We ran r2SCAN+rVV10 on TlRhUSe3 [Cmcm] and found that its calculated E_g^SOC is 0.00 eV.
We ran DFT (r2SCAN) on Ni3V2S8 [Pbam] and found that its ΔE_f is -0.76 eV/atom.